First-principles data

[MS-B86bl] Pt2Pd(110) surface [I4/mmm, No. 139], 7.8 Å film (remark: doubtful: it includes the strain energy of another functional's geometry): surface energy γ = 1.94 J m⁻²
[N12] ordered PbS0.2Se0.8(100) surface [I4/m, No. 87], 9.6 Å film (remark: doubtful: it includes the strain energy of another functional's geometry): surface energy γ = 0.21 J m⁻²
[DFT-PBEsol] Zr2TiRh3(001) surface [Immm, No. 71], 7.3 Å film: surface energy γ = 1.72 J m⁻²
[DFT-PBEsol] MgYTl [P-62m], (10-10) surface, 12.9 Å film: surface energy γ = 1.28 J m⁻²
[DFT-r2SCAN] Sr2TeH2 [I4/mmm], (100) surface, 10.3 Å film: surface energy γ = 0.98 J m⁻²
[DFT-r2SCAN] Ag2Cu3F8(110) surface [C2/m, No. 12], 15.3 Å film: surface energy γ = 0.27 J m⁻²
[DFT-PBEsol] In3Se(11-20) surface [R-3m, No. 166], 3.9 Å film: surface energy γ = 0.43 J m⁻²
[DFT-r2SCAN] HfTiSi(10-10) surface [P-62m, No. 189], 12.0 Å film: surface energy γ = 2.55 J m⁻²
[DFT-PBEsol] C54-titanium disilicide(110) surface, 8.2 Å film: surface energy γ = 2.47 J m⁻²
[DFT-PBEsol] BaAg2HfSe4(001) surface [I222, No. 23], 12.8 Å film: surface energy γ = 0.25 J m⁻²
[DFT-r2SCAN] ordered InAs0.4Sb0.6(010) surface [Cm, No. 8], 4.5 Å film: surface energy γ = 0.39 J m⁻²
[DFT-r2SCAN] Pt3Ni5 [R3m], (11-20) surface, 4.0 Å film (remark: doubtful: it includes the strain energy of another functional's geometry): surface energy γ = 2.17 J m⁻²
[DFT-HSE06] CsBr2(110) surface [I4/mmm, No. 139], 10.3 Å film: surface energy γ = 0.07 J m⁻²
[PET-OMat-S (machine-learned potential)] Ca2PtAu(010) surface [Amm2, No. 38], 7.8 Å film: surface energy γ = 0.75 J m⁻²
[HISS] MgYAlGe2 [P3m1], (11-20) surface, 8.5 Å film (remark: doubtful: it includes the strain energy of another functional's geometry): surface energy γ = 1.09 J m⁻²
[DFT-HSE06] potassium trisulfide(100) surface [Cmc21, No. 36], 7.2 Å film: surface energy γ = 0.22 J m⁻²
[DFT-HSE06] cadmium sulfide(010) surface [Pmmn, No. 59], 6.4 Å film: surface energy γ = 0.29 J m⁻²
[DFT-r2SCAN] In2GaN3 [P-3m1], (10-10) surface, 8.3 Å film: surface energy γ = 2.09 J m⁻²
[PET-MAD-S 1.6+D3(BJ) (machine-learned potential)] RaSnF6 [R-3], (11-20) surface, 11.3 Å film: surface energy γ = 0.45 J m⁻²
[DFT-r2SCAN] MgAg3 [P63/mmc], (0001) surface, 7.1 Å film: surface energy γ = 0.91 J m⁻²
[MEAM (force field)] Pd8Cu3 [C2/m], (001) surface, 9.4 Å film: surface energy γ = 1.76 J m⁻²
[optB88-vdW] Pd2Au2Ag3(110) surface [C2/m, No. 12], 7.3 Å film (remark: doubtful: it includes the strain energy of another functional's geometry): surface energy γ = 1.46 J m⁻²
[r2SCAN+rVV10] Sr2VN3(001) surface [C2/c, No. 15], 18.3 Å film: surface energy γ = 1.20 J m⁻²
[DFT (LDA)] Ge2Te3(11-20) surface [R-3m, No. 166], 6.1 Å film (remark: doubtful: it includes the strain energy of another functional's geometry): surface energy γ = 0.50 J m⁻²
[HISS] Cd2Zn3SSe4 [C2], (100) surface, 4.6 Å film (remark: doubtful: it includes the strain energy of another functional's geometry): surface energy γ = 0.66 J m⁻²
[DFT-PBEsol] epsilon-tantalum nitride(10-10) surface [P-62m, No. 189], 12.0 Å film: surface energy γ = 2.99 J m⁻²
[HSE12] TiCu2(10-10) surface [P63/mmc, No. 194], 12.5 Å film (remark: doubtful: it includes the strain energy of another functional's geometry): surface energy γ = 1.65 J m⁻²
[DFT-r2SCAN] Mg2Ge [P-62m], (10-10) surface, 6.2 Å film: surface energy γ = 0.94 J m⁻²
[DFT-PBEsol] ordered PbS0.75Se0.25(010) surface [P21/m, No. 11], 8.4 Å film: surface energy γ = 0.35 J m⁻²
[DFT (LDA)] InGaS2Se(010) surface [Cm, No. 8], 3.8 Å film (remark: doubtful: it includes the strain energy of another functional's geometry): surface energy γ = 0.42 J m⁻²
[DFT-r2SCAN] ordered Mg2Si0.25Sn0.75(111) surface [Pm-3m, No. 221], 11.5 Å film: surface energy γ = 0.54 J m⁻²
[PET-OMat-S (machine-learned potential)] In2GaAs3(100) surface [Cmc21, No. 36], 8.2 Å film: surface energy γ = 0.40 J m⁻²